| formula | symmetry | system | theory | remark | result |
|---|---|---|---|---|---|
| CrHfSi | #62 | - | r2SCAN | - | lattice constant a 6.689 Å; lattice constant b 3.429 Å; lattice constant c 7.836 Å |
| Ta3B2 | P4/mbm | Ag substituting for Ta (6-fold site), 1 in 24 | PET-OMat-S (machine-learned potential) | - | substitution energy 4.2 eV |
| AlZnPdBa | #160 | - | r2SCAN | - | density of states within about 0.2 eV of the Fermi level 0.641 states/eV per atom; mean Fermi velocity 5.254 10⁵ m/s |
| Ti3B2 | #127 | - | r2SCAN | - | density of states within about 0.4 eV of the Fermi level 0.930 states/eV per atom |
| Rb5Cl4I | C2/m | (100) surface, 6.8 Å film | LDA | - | electron affinity 2.2 eV |
| ordered CaCuP0.5As0.5 | #187 | - | PET-MAD-S 1.6 (machine-learned potential) | - | volume 19 Å³ per atom |
| MgS | #59 | bismuth replacing magnesium (site 2 of 2), 1/24 substitution | r2SCAN | - | substitution energy 3.9 eV |
| ordered Pb4SnSe2.5Te2.5 | #1 | sulfur replacing tellurium (site 2 of 5), 1/10 substitution | LDA | doubtful: it includes the strain energy of another functional's geometry | substitution energy -0.2 eV |
| WAlO4 | Cmmm | In substituting for W, 1 in 4 | PBEsol | doubtful: a missing or small moment may come from starting with too little spin, or none | substitution energy 2.2 eV |
| Al3Ru2Mg(110) slab | #123 | 8.7 Å thick film | LDA | doubtful: it includes the strain energy of another functional's geometry | surface energy 2.0 J/m² |
| Cs3H2F | #139 | sulfur replacing fluorine, 1/5 substitution | r2SCAN | - | net spin moment of the cell 0.999 μB; largest spin moment on one atom 0.334 μB |
| Zn2HgS3 | #160 | - | r2SCAN | - | lattice constant a 3.911 Å; lattice constant c 29.29 Å |
| CuSr2P2O8 | #12 | neutral interstitial oxygen, pure-element reservoirs, 26-atom supercell | r2SCAN | not the ground state | formation energy 1.7 eV |
| Y3Sc3In2N8 | Pm | Pb substituting for In (site 1 of 2), 1 in 4 | optB86b-vdW | doubtful: it includes the strain energy of another functional's geometry | substitution energy 2.0 eV |
| NbTa6(10-10) slab | #148 | 10.6 Å thick film | r2SCAN+SOC | - | work function 4.4 eV |
| Ni2V3(110) slab | #139 | 7.0 Å thick film | PBEsol | - | density of states within about 0.2 eV of the Fermi level 1.486 states/eV per atom |
| W3NbS6Se2 | #44 | vanadium replacing tungsten (next to 6 S), 1/6 substitution | LDA | - | density of states within about 0.4 eV of the Fermi level 0.366 states/eV per atom |
| TlHBr2(100) slab | #140 | 14.7 Å thick film | TASK | - | ionization potential 6.6 eV |
| YbBr2 | Pbcn | (001) surface, 10.8 Å film | HSE12s | doubtful: it includes the strain energy of another functional's geometry | surface energy 0.3 J/m² |
| TiSiO4(10-10) slab | #186 | 4.8 Å thick film | r2SCAN+rVV10 | - | surface energy 1.4 J/m² |
| Ga2Zr2Hf | #127 | - | PBEsol | - | volume 19 Å³ per atom |
| VW4O12 | I4/mmm | neutral O vacancy (2-fold site), 34-atom cell | r2SCAN | - | density of states within about 0.4 eV of the Fermi level 0.238 states/eV per atom; spin polarisation near the Fermi level 1.11 %; net spin moment of the cell 2.571 μB; largest spin moment on one atom 1.770 μB |
| Al3Sc5 | #139 | - | r2SCAN+rVV10 | - | density of states within about 0.2 eV of the Fermi level 0.857 states/eV per atom |
| Ta8Cr | I4/mmm | (110) surface, 20.6 Å film | r2SCAN+rVV10 | - | density of states within about 0.2 eV of the Fermi level 1.208 states/eV per atom |